DFT results

the reaction NH2NH* → NHNH* + H* on Ru(0001) by rev-vdW-DF2 (remark: this method missed its lab check) => activation barrier relative to the adsorbed reactant 1.23 eV